Computed values

| formula | space group | case | theory | result |
|---|---|---|---|---|
| SrTi2Nb2O6 | P4/mmm | - | r2SCANh | density ρ 5.80 g/cc; energy above the convex hull of competing phases 40 meV atom⁻¹ |
| tetragonal ordered GaSb₀.₅P₀.₅ | I4̄2d, No. 122 | - | DD-r2SCANH with spin-orbit coupling | calculated band gap E_g 1.48 eV |
| monoclinic FeNbS₃ | P2₁/m, No. 11 | - | r2SCAN+rVV10 | interlayer sliding barrier 4.14 meV/Å^2 |
| YPdIn5 | P4/mmm | - | r2SCAN meta-GGA | bulk modulus 71 GPa |
| tetragonal CoO₂ | I4/m, No. 87 | - | HSE06 hybrid DFT | calculated band gap E_g 1.81 eV |
| tetragonal GdNi₉In₂ (201) | P4/mbm, No. 127 | - | r2SCAN meta-GGA | surface energy per unit area 1.84 J/m2 |
| Cd2Ge2SbP3 | C2 | (201) surface | r2SCAN+rVV10 | surface energy per unit area 0.72 J/m2 |
| monoclinic Sr₁₆LuSc₁₅O₄₀ | Cm, No. 8 | - | HSE06 hybrid DFT | calculated band gap E_g 5.34 eV |
| cubic FePt₈Ga₇Sn₈ | F4̄3m, No. 216 | - | r2SCAN meta-GGA | density ρ 10.63 g/cc; energy above the convex hull of competing phases 29 meV atom⁻¹; cohesion energy 4.50 eV atom⁻¹; DOS at the Fermi level 0.38 per eV per atom |
| orthorhombic YMoB₄ (010) | Pbam, No. 55 | - | r2SCAN meta-GGA | surface energy per unit area 2.76 J/m2 |
| orthorhombic YIrCu (001) | Imma, No. 74 | - | r2SCAN+rVV10 | surface energy per unit area 1.83 J/m2 |
| orthorhombic BaTi₄O₉ | Pmmn, No. 59 | - | r2SCAN+rVV10 | net magnetic moment μ 0.00 μB/atom |